compound & symmetry & method & result \\
\hline
RaSn2O2(OH)2 & P21/m & r2SCAN+rVV10 shifted to the HSE06 gap & onset of direct absorption at 1 per μm 3.14 eV; calculated onset above band gap 0.40 eV; onset of direct absorption at 10 per μm 3.59 eV; direct absorption at 589 nm 0.00 per μm; efficiency of an ideal solar cell 0.5 μm thick by direct absorption 2.8 % \\
KVO2(SeO4)·H2O & P21/c & r2SCAN meta-GGA & electron mass (along b) 2.7 m_e; electron mass (at 4° from c) 4.2 m_e; electron mass (at 4° from the normal to the bc plane) 12 m_e \\
Na$_{2}$Y(CO$_{3}$)$_{2}$(OH) & No. 15 & r2SCAN+rVV10 & shear modulus 21.3 GPa; Young's modulus 56.3 GPa; Poisson ratio 0.32; density 3.09 g/cm³; hydrostatic bulk modulus 51.1 GPa; universal anisotropy index 1.1 \\
AgPSe$_{2}$ & No. 19 & r2SCAN+rVV10 & electrons per atom (filled shells, Ag 4d) 9.9; band centre from the valence band top (filled shells, Ag 4d) -3.52 eV; electrons per atom (filled shells, P 3p) 3.0; electrons per atom (filled shells, Se 4p) 4.4; band centre from the valence band top (filled shells, Se 4p) -3.29 eV \\